Simulation summary

We ran r2SCAN on Ba₃Sc₂HfO₉ [No. 164] and found that its net spin moment is 0.13 μB/atom.